When CsCl-type TiRu is calculated with a learned potential, on slabs that it relaxed and DFT didn't, the weighted surface energy ⟨γ⟩ from the Wulff construction (slabs optimised with an ML potential, not with DFT) is 3.30 J m⁻², the relative area of the predominant {hkl} family on the equilibrium crystal shape (ECS), from MLIP-optimized slabs without DFT reoptimization is 49 %, the equilibrium crystal shape (ECS) flatness (slabs relaxed by ML potential, not DFT) is 1, the elongation of the Wulff construction from slabs optimized with a machine learning interatomic potential but not with DFT is 1 and the Wulff particle sphericity Ψ (surface slabs relaxed by a machine-learning force field, not DFT) is 0.97.

When CsCo6Ge8 (P6/mmm) is calculated with a learned potential, on slabs that it relaxed and DFT didn't, the weighted surface energy ⟨γ⟩ from the Wulff construction (slabs optimised with an ML potential, not with DFT) is 0.77 J m⁻², the relative area of the predominant {hkl} family on the equilibrium crystal shape (ECS), from MLIP-optimized slabs without DFT reoptimization is 56 %, the equilibrium crystal shape (ECS) flatness (slabs relaxed by ML potential, not DFT) is 2.72, the elongation of the Wulff construction from slabs optimized with a machine learning interatomic potential but not with DFT is 1 and the Wulff particle sphericity Ψ (surface slabs relaxed by a machine-learning force field, not DFT) is 0.79.